Computed values

Within harmonic transition-state theory on optB88-vdW//rev-vdW-DF2, the surface reaction CH₂CHCH(ads) + O(ads) → CHCHCH(ads) + OH(ads) on Pt(111) (remark: the same calculation in rev-vdW-DF2 missed its lab check on barriers) is found to have a base-10 logarithm of the per-site forward rate constant in s⁻¹ at 200 °C and unit coverages of 1.0, a base-10 logarithm of the per-site forward rate constant in s⁻¹ at 300 °C and unit coverages of 3.2, a base-10 logarithm of the per-site forward rate constant in s⁻¹ at 400 °C and unit coverages of 4.7 and a base-10 logarithm of the per-site reverse rate constant in s⁻¹ at 300 °C and unit coverages of 4.8.
Within harmonic transition-state theory on optB88-vdW//rev-vdW-DF2, the reaction HfHCp(NH)Cl* → HfHCpCl* + NH* on Hf/N-terminated HfN(100) (remark: the same calculation in rev-vdW-DF2 missed its lab check on barriers) is found to have a log10(k_f/s⁻¹) at 200 °C of -4.9, a log10(k_f/s⁻¹) at 300 °C of -1.8, a log10(k_f/s⁻¹) at 400 °C of 0.4 and a base-10 logarithm of the per-site reverse rate constant in s⁻¹ at 300 °C and unit coverages of 9.8.
the reaction Al(CH3)2Cl* → Al(CH3)Cl* + CH3* on Al-terminated γ-TiAl(110) precovered with 7.3 Br per nm² (1.37 nm² cell) was studied in harmonic transition-state theory on RPBE//rev-vdW-DF2 (remark: the surface itself rearranges; the layer has a lower arrangement that the search missed; the barrier may be too high, as the path starts above the reactants' lowest state; may include a further rebuilding of the surface; may be too fast, as any rise to the separated fragments isn't counted), where its log10(k_f/s⁻¹) at 200 °C equals -3.2, its log10(k_f/s⁻¹) at 300 °C equals -0.7 and its log10(k_f/s⁻¹) at 400 °C equals 1.1.
Within harmonic transition-state theory on optB88-vdW//rev-vdW-DF2, the reaction AlH3(N(CH3)3)* → AlH3* + N(CH3)3* on Al/Ni-terminated NiAl(110) precovered with 1.2 iPr-amd per nm² (1.64 nm² cell, iPr-amd: N,N'-diisopropylacetamidinate) (remark: the same calculation in rev-vdW-DF2 missed its lab check on clean surfaces' barriers; only an estimate, as no saddle converged; may be too fast, as any rise to the separated fragments isn't counted) is found to have a log10(k_f/s⁻¹) at 200 °C of 5.9, a log10(k_f/s⁻¹) at 300 °C of 7.4, a log10(k_f/s⁻¹) at 400 °C of 8.4 and a common logarithm of the reaction probability per surface collision from the gas phase at 300 °C, layer blocking not included of 0.0.
Within harmonic transition-state theory on rev-vdW-DF2, the reaction Mo(CH2CHCH2)Cp(CO)2* + H* → MoCp(CO)2* + CH3CHCH2* on Mo(110) precovered with 4.6 H per nm² (1.75 nm² cell) (remark: this method missed its lab check on clean surfaces' barriers; a bond is so stretched that an adsorbate may be little more than its pieces; an adsorbed state may be short-lived; a lower path, on which other bonds change too, may exist; the barrier may be too low, as DFT didn't follow the whole path; DFT didn't follow the whole path; may be too fast, as any rise to the separated fragments isn't counted) is found to have a base-10 logarithm of the per-site forward rate constant in s⁻¹ at 200 °C and unit coverages of 1.6, a base-10 logarithm of the per-site forward rate constant in s⁻¹ at 300 °C and unit coverages of 3.6 and a base-10 logarithm of the per-site forward rate constant in s⁻¹ at 400 °C and unit coverages of 5.0.
the reaction HCOOH* → COOH* + H* on Ru(10-15) precovered with 2.4 Me-amd per nm² (1.69 nm² cell, Me-amd: N,N'-dimethylacetamidinate) was studied in harmonic transition-state theory on rev-vdW-DF2 (remark: this method missed its lab check on clean surfaces' barriers; no saddle, as the path falls straight to the products), where its log10(k_f/s⁻¹) at 200 °C equals 11.5, its log10(k_f/s⁻¹) at 300 °C equals 11.5, its log10(k_f/s⁻¹) at 400 °C equals 11.6 and its base-10 logarithm of the per-site reverse rate constant in s⁻¹ at 300 °C and unit coverages equals 2.7.
the reaction Ti(cyclo[CCHCHCHCHCH])* → Ti* + cyclo[CCHCHCHCHCH]* on Si/Ti-terminated C54-TiSi2(131) (axes a < b < c) was studied in harmonic transition-state theory on r²SCAN+rVV10//rev-vdW-DF2 (remark: the same calculation in rev-vdW-DF2 missed its lab check on barriers), where its log10(k_f/s⁻¹) at 200 °C equals -5.6, its log10(k_f/s⁻¹) at 300 °C equals -2.3, its log10(k_f/s⁻¹) at 400 °C equals 0.1 and its base-10 logarithm of the per-site reverse rate constant in s⁻¹ at 300 °C and unit coverages equals 5.8.
Within harmonic transition-state theory on RPBE//rev-vdW-DF2, the reaction Ta(CH3)3Cl2* → Ta(CH3)2Cl2* + CH3* on Si-terminated TaSi2(10-12) precovered with 7.9 Cl per nm² (1.53 nm² cell) (remark: the surface itself rearranges; the layer rearranges into a lower form than its reference; counts from the reactant's rearranged layer; the top may be too high, as its layer is in a higher form than the reactant's; may include a further rebuilding of the surface; DFT didn't follow the whole path; may be too fast, as any rise to the separated fragments isn't counted; the reactant is unbound in this method, so this means little) is found to have a log10(k_f/s⁻¹) at 200 °C of -4.6, a log10(k_f/s⁻¹) at 300 °C of -1.9 and a log10(k_f/s⁻¹) at 400 °C of 0.0.